Computed values

When Ir6CuGa5 in Cmmm, No. 65 is calculated with DFT (r2SCAN), the lightness (L*) is 74, the CIELAB a* is 2, the CIE 1976 b* coordinate is 2 and the metric chroma C*_ab is 3. We ran DFT (r2SCAN) on CoB in Cmcm, No. 63 and found that its lightness (L*) is 78, its CIELAB a* is -2, its CIE 1976 b* coordinate is 4 and its metric chroma C*_ab is 4. We ran DFT (r2SCAN) on Au4Sn3 in I-43d, No. 220 and found that its lightness (L*) is 92, its CIELAB a* is 0.00, its CIE 1976 b* coordinate is 1 and its metric chroma C*_ab is 1. When AmO2 in Fm-3m, No. 225 is calculated with DFT (r2SCAN), the lightness (L*) is 32, the CIELAB a* is 13, the CIE 1976 b* coordinate is -12 and the metric chroma C*_ab is 18. When Zr2Nb in C2/m, No. 12 is calculated with DFT (r2SCAN), the lightness (L*) is 78, the CIELAB a* is 2, the CIE 1976 b* coordinate is 1 and the metric chroma C*_ab is 2. When Au4ZnSn in P2/m, No. 10 is calculated with DFT (r2SCAN), the lightness (L*) is 88, the CIELAB a* is 1, the CIE 1976 b* coordinate is 4 and the metric chroma C*_ab is 4. We ran DFT (r2SCAN) on HfZr5Al3 in P6_3/mcm, No. 193 and found that its lightness (L*) is 77, its CIELAB a* is 0.00, its CIE 1976 b* coordinate is -1 and its metric chroma C*_ab is 1. When Sr2MgPt4Sb3 in P-4m2, No. 115 is calculated with DFT (r2SCAN), the lightness (L*) is 75, the CIELAB a* is -4, the CIE 1976 b* coordinate is 7 and the metric chroma C*_ab is 8.